Computed values

Q: What does DD-PBE0 on HSE06 geometries give for the Zr-Ca pair (ZrAl–CaAl) in AlN (aluminium nitride) (charge -1, spin 1/2, about Cs symmetry, nucleus: Ca with 4 N at 2.19 to 2.26 Å, part of the defect, 3.23 Å from the atom with the most spin) (remark: the isotropic part lacks core polarization)?
A: The isotropic ⁴³Ca hyperfine coupling a is 0.93 MHz and the anisotropic ⁴³Ca hyperfine constant b (A∥ = a + 2b) is -0.72 MHz.